Computed values

According to r²SCAN, tetragonal CoNiCu in #129 has an absolute value of the nuclear quadrupole coupling constant of nickel of 2.29 MHz, a highest Ni NQR frequency of 1.15 MHz, a Vzz(Cu) of 0.23 ×10²¹ V/m², an asymmetry parameter η of the Cu EFG tensor of 0.00, an absolute value of the nuclear quadrupole coupling constant of copper of 1.22 MHz and a highest Cu NQR frequency of 0.608 MHz.